When an Al-on-Ti substitution complexed with a F-on-O substitution (Al_{Ti}–F_{O}) in anatase TiO2 (I41/amd) (charge +1, spin 1/2, about C1 symmetry, nucleus: Ti with 6 O at 1.84 to 2.07 Å, 2.07 Å from the atom with the most spin) is calculated with PBEsol on HSE06 geometries (remark: a lower, rearranged state exists), the isotropic ⁴⁷Ti hyperfine coupling a is 2.73 MHz, the axial ⁴⁷Ti hyperfine coupling b (A∥ = a + 2b) is -0.15 MHz, the quadrupole coupling eQVzz/h of ⁴⁷Ti is 16.0 MHz and the net spin on the atom (in its Voronoi cell) is -0.023 electrons.